We ran DFT-LDA on monoclinic Sb$_{2}$SeTe$_{2}$ (space group Cm) (remark: doubtful: it includes the strain energy of another functional's geometry) and found that its enthalpy of formation is -0.17 eV per atom.